{"compound": "pristine Ir(111)", "system": "surface Ir atom (bonded to 9 Ir, and to Ta of the adsorbate; 0.1 Å above the adsorbate-free surface's top heavy atom) beside the adsorbed product of the step TaCl5 → TaCl4* + Cl*, adsorbate coverage of 0.98 per nm²", "method": "r2SCAN on r2SCAN+rVV10 geometries", "remark": "the product may have lower forms", "atoms-in-molecules (AIM) charge on Ir in the ground state [e]": -0.38, "Q_Bader of Ir (final state, incl. core-hole charge) [e]": -0.50}